crystal, space group, method, bulk elastic modulus [GPa], observed
CeCu2Si2 (cerium copper silicide), I4/mmm, HSE06, 109, bulk modulus = 125 GPa